Simulation summary

BaYAg2 in P4/mmm by r2SCAN+SOC → atomic volume 28.2 A^3/atom
CaYS2 in R-3m by OFR2 → atomic volume 21.3 A^3/atom
SnCd3Te4 in I-42m by HSE06 → computed energy band gap 1.24 eV
CaTe3 in Aea2 by HSE06 → computed min. direct gap 0.405 eV
Ra2AuInO4 in P4/mmm, (110) in-plane biaxial strain of +0.75% by HSE06 → computed energy band gap 2.66 eV
Pb2Sn3HgSe6 in Cm by PBEsol → GH 19.67 GPa, VRH Young's modulus 52.75 GPa, ν (Hill average) 0.341, longitudinal acoustic velocity (polycrystalline average) 3.280 km/s, S-wave velocity of the polycrystalline material 1.611 km/s, elastic-constant Debye temperature TD 180.9 K
Lu2O2Te in P-3m1, on the lattice of Lu2O2Se by HSE06 → computed energy band gap 1.35 eV
Au3NbSe3Te in R3m by r2SCAN → atomic volume 28.5 A^3/atom
Ir4Ru in I4/m by HSE06 → electronic density of states near the Fermi level (within about 0.4 eV) 0.696 states/eV per atom, maximum zone-centre vibrational frequency of the computational cell 227.7 cm^-1
Sr4AsP in Cmcm by HSE06 → computed energy band gap 0.00 eV
NiGaAs in F-43m by LDA → lowest zone-center optical phonon frequency (negative if imaginary) 184.0 cm^-1
SrTaO3 in Imma by PBEsol → atomic volume 12.9 A^3/atom
La2Al2SeS3 in Cm by BEEF-vdW → E_form -1.51 eV atom⁻¹
Ni9Cu2Ag in C2/m by r2SCAN → computed energy band gap 0.00 eV
Pd2Ni4AgAuSn4 in Immm by HSE12s → atomic volume 17.7 A^3/atom
silver thiophosphate in Pmn21 by r2SCAN → E_form -0.29 eV atom⁻¹